DFT results

compound & space group & theory & total magnetic moment per atom [μB/atom] \\
\hline
KNa2Ba2H5Br2 & I4/mmm, no. 139 & HSEsol & 0.00 \\
Ti2CH & R-3m, no. 166 & DFT-r2SCAN & 0.00 \\